- InGaZnO4 (amorphous, low density, 4.75 g/cm³), O atom (bonded to 1 In and 2 Ga; 2.99 Å from the defect) at an O vacancy (charge 0; the missing O was bonded to 1 In and 2 Ga; nearest metals In at 1.6 Å, Ga at 1.6 Å, Ga at 2.5 Å, Ga at 3.3 Å and Ga at 3.6 Å): DFT-r2SCAN (remark: not checked against measurements; a learned potential made the glass; includes a lasting rearrangement of the glass; with the core hole its sign may differ) initial-state O 1s binding-energy shift (relative to its element's mean in the defect-free film) -0.02 eV, initial-state O 1s binding-energy shift (relative to the same atom without the defect) 0.11 eV
- Si(111) with every top Si atom bearing a single H, etch step (*Si)3SiH + HF(g) + H2O(g) → (*Si)2SiHF + *SiH + H2O(g) (HF breaking the Si-Si back bond, with H2O as the proton's relay), A = 1.15 nm² per surface cell: r2SCAN+rVV10 length of the new Si-F bond in the product 1.62 Å, length of the new Si-H bond in the product 1.49 Å
- amorphous In-Ga oxide (In:Ga = 3:1), Ga atom (bonded to 5 O; to 4 O without the defect; 3.01 Å from the defect) at interstitial H (charge -1; as a hydroxyl; nearest metals Ga at 2.5 Å, In at 2.6 Å, In at 2.9 Å, Ga at 3.0 Å and In at 3.1 Å): DFT-r2SCAN (remark: not checked against measurements; a learned potential made the glass; metals trap two of the electrons, and in HSE06 such forms are almost never as stable as charge +1; without the cell's charged background, about 0.2 eV higher per unit of positive charge; with the core hole its sign may differ) initial-state Ga 1s binding-energy shift (relative to its element's mean in the defect-free film) -0.12 eV, initial-state Ga 1s binding-energy shift (relative to the same atom without the defect) -0.06 eV
- D019 Al3Y in P63/mmc: DFT-r2SCAN (remark: not checked against measurements) squared Drude plasma energy (along a) 12.6 eV², squared Drude plasma energy (along c) 32.7 eV²
- TiN(001)/a-Ta2O5/TiN(001) (+5.2 O/nm²), O atom (bonded to 1 Ti at 1.83 Å and 1 Ta at 1.86 Å with an angle of 121°; 1.8 Å into the amorphous Ta2O5 from the electrode's outer plane) in a stack: r2SCAN ΔSCF (remark: atoms' shifts narrowly missed their lab check; one small model of the interface; the oxide's binding energies are probably too high) core-level O 1s binding energy (from the Fermi level, calibrated to one measured line) 529.75 eV
- amorphous In-Ga-Zn oxide (In:Ga:Zn = 2:2:1), O atom (bonded to 1 In, 2 Ga and 1 Zn; to 2 In and 2 Ga without the defect; 3.42 Å from the defect) at interstitial H (charge +1; as a hydroxyl; nearest metals Zn at 2.4 Å, Zn at 2.6 Å, In at 2.7 Å, In at 2.7 Å and In at 2.8 Å): DFT-r2SCAN (remark: not checked against measurements; a learned potential made the glass; without the cell's charged background, about 0.2 eV higher per unit of positive charge; with the core hole its sign may differ) initial-state O 1s binding-energy shift (relative to its element's mean in the defect-free film) 0.41 eV, initial-state O 1s binding-energy shift (relative to the same atom without the defect) 0.01 eV
- amorphous In-Ga-Zn-O (In:Ga:Zn = 4:2:3), O atom (bonded to 2 In and 2 Zn; 2.46 Å from the defect) at an O vacancy holding one H (charge -1; as H on metal; the missing O was bonded to 2 In and 1 Zn; nearest metals In at 1.7 Å, In at 2.1 Å, Zn at 2.1 Å, In at 3.4 Å and In at 3.5 Å): LAK on r2SCAN geometries (remark: such values missed their lab check; a learned potential made the glass; metals trap two of the electrons, and in HSE06 such forms are almost never as stable as charge +1) quadrupole coupling C_Q of ¹⁷O 2.84 MHz
- gas-phase reaction Si(NMe2)3(NEt2) → Si(NMe2)3 + NEt2: ωB97M(2)//PBE0-D3(BJ) (remark: not checked against measurements) bond dissociation enthalpy at 298 K 416.0 kJ/mol
- amorphous Ga-Zn-O with Ga:Zn = 1:5, O atom (bonded to 1 Ga and 3 Zn; to 1 Ga and 2 Zn without the defect; 2.72 Å from the defect) at an O vacancy holding one H (charge -1; as H on metal; the missing O was bonded to 1 Ga and 2 Zn; nearest metals Zn at 1.8 Å, Zn at 2.1 Å, Zn at 2.7 Å, Zn at 2.7 Å and Ga at 2.9 Å): HSE06 on r2SCAN geometries (remark: such values missed their lab check; a learned potential made the glass; metals trap two of the electrons, and in HSE06 such forms are almost never as stable as charge +1) quadrupole coupling C_Q of ¹⁷O 2.60 MHz
- amorphous SiO2 with 4.1 OH/nm², reaction [C3H8Si]H* + RuO4 → [C3H8Si]ORuO2(OH)* at a full inhibitor layer of (dimethylamino)trimethylsilane (bound by SiMe3(NMe2) + H* → SiC3H9* + C2H7N; 2.8 per nm²), less one molecule per cell,, 1.45 nm² periodic slab, gas held at 10 Pa: transition-state theory on rev-vdW-DF2//r2SCAN+rVV10 (remark: not checked against measurements; one patch of a glass that a learned potential made; the slab has a lower form; with estimated vibrations) log10 of the net rate per site in s⁻¹, ignoring competing reactions (150 °C) -10.6, log10 of the net rate per site in s⁻¹, ignoring competing reactions (250 °C) -8.9, log10 of the net rate per site in s⁻¹, ignoring competing reactions (350 °C) -9.2
- reaction Co(CH2CHCH2)(CO)3(g) + Si2H6(g) → CoSi2(s) + 1/2 C2H4(g) + C2H2(g) + 3 CO(g) + 7/2 H2(g): RPBE//rev-vdW-DF2 (remark: this method missed its lab check, putting depositions too far uphill) electronic reaction energy 2.91 eV, reaction free energy with each gas at 1 bar (200 °C) -1.18 eV, reaction free energy with each gas at 1 bar (300 °C) -1.93 eV, reaction free energy with each gas at 1 bar (400 °C) -2.68 eV
- Si(OEt)4 adsorbed on 4H-SiC(0001), with one OH on each top Si atom, coverage 0.56 per nm², intact: RPBE-D3//r2SCAN+rVV10 (remark: not checked against measurements; an idealized termination) adsorption energy (negative if bound) -0.79 eV
- gas-phase dissociation AlMe2(OH2)⁺ → AlMe(OH2)⁺ + CH3: ωB97M-V//ωB97X-D3(BJ) (remark: not checked against measurements) dissociation energy at 0 K 3.77 eV
- HCOOH(a) → HCO(a) + OH(a) on fluorine-precovered iridium (111) at 11.6 F nm⁻², lateral cell area: 1.03 nm²: rev-vdW-DF2 (remark: this method missed its lab check on clean surfaces' barriers) activation barrier from the adsorbed reactant 0.65 eV, reverse activation barrier from the separately adsorbed products 0.35 eV, energy of the transition state less that on the clean surface, both relative to the gas -0.70 eV
- a free-standing (011) film of 8 cation layers cut from polar orthorhombic (Pca21) Hf0.5Zr0.5O2, polar axis c, Hf and Zr in alternate planes, with 1 × (NH2⁻ added on the positive face and H⁺ added on the negative face) per 37 Å² cell: HSE06 on r2SCAN+rVV10 geometries (remark: not checked against measurements) surface energy (mean of both faces, relative to the crystal and free NH3 at 0 K) 1.2 J/m², energy relative to the bulk monoclinic (P21/c) phase and free NH3 at 0 K 421.2 meV per cation, energy of the crystal that it was cut from relative to the bulk monoclinic (P21/c) phase 66.5 meV per cation
- bixbyite In2O3 in Ia-3, O(i)-H(i) complex, charge 0, spin 1/2, about C1 symmetry, nucleus: In with 6 O at 2.17 to 2.24 Å, 2.64 Å from the atom with the most spin: DFT-HSE06 (remark: this charge is never the stable one; the isotropic part lacks core polarization) isotropic ¹¹⁵In hyperfine coupling a -49.9 MHz, axial ¹¹⁵In hyperfine coupling b (A∥ = a + 2b) -1.89 MHz
- amorphous In-Zn-O with In:Zn = 1:5, In atom (bonded to 5 O; 3.48 Å from the defect) at an O vacancy holding one H (charge +1; as H on metal; the missing O was bonded to 4 Zn; nearest metals Zn at 1.8 Å, Zn at 1.8 Å, Zn at 2.4 Å, Zn at 2.9 Å and Zn at 3.1 Å): LAK on r2SCAN geometries (remark: such values missed their lab check, which had only other elements; a learned potential made the glass) quadrupole coupling C_Q of ¹¹⁵In -226 MHz
- gaseous VCl3(NHMe)⁻, triplet, anion of: trichloro(methylamido)vanadium: B2GP-PLYP-D3(BJ)//ωB97X-D3(BJ) (remark: the singlet is spin-contaminated, so the true gap is probably about twice this) electronic energy of the singlet relative to the triplet 0.57 eV
- the asymmetric 43.2° grain boundary (5 -8 4)/(-10 -2 1) (Σ35) in fcc Rh: DFT-r2SCAN excess volume per area 0.33 Å, shortest Rh-Rh distance 2.38 Å
- loss of Cl⁻ from InFCl2 on gas-phase electron attachment to leave neutral InFCl: r2SCAN-D4//ωB97X-D3(BJ) (remark: not checked against measurements) thermochemical threshold energy at 0 K 0.00 eV
- pristine NiSi(010) in the Pnma setting with b as the smallest lattice parameter, F atom (bonded to Si of the surface) of reacted BF3 (split into BF2 (on Si) and F (on Si)), adsorbate coverage of 0.89 per nm²: r2SCAN on r2SCAN+rVV10 geometries (remark: the thin slab distorts; the surface is metastable, as it has a lower form; other products may be lower) Bader charge of F (ground state) -0.87 e, Bader charge of F (with the core hole, counting its charge) -0.08 e, adsorbate's gain of Bader electrons with the core hole (which overstates the charge transfer) 0.25
- gas-phase reaction In(NEtMe)3 + H2S → In(NEtMe)2(SH) + HNEtMe: CCSD(T)//PBE0-D3(BJ) (remark: not checked against measurements) reaction enthalpy at 298 K -81.8 kJ/mol
- reaction TaBr5(g) + 9 SiH3Cl(g) → TaSi2(s) + 5/2 SiBr2(g) + 9/2 SiCl2(g) + 27/2 H2(g): CCSD(T) with measured sublimation enthalpies and rev-vdW-DF2's formation energy of the solid reaction enthalpy at 298 K 8.10 eV
- amorphous form of AlF3, ligand transfer F* + HCl → Cl* + HF, which hands Cl to a top Al atom (originally bonded to 5 F), A = 1.39 nm² per surface cell: r2SCAN+rVV10 (remark: not checked against measurements; one site of one small amorphous model) adsorption energy before reaction (negative if bound) -0.84 eV, reaction energy (from the separated reactants to the separated products) 0.33 eV, reaction energy (from the separated reactants to the adsorbed products, before desorption) 0.05 eV, desorption energy of the gaseous product 0.28 eV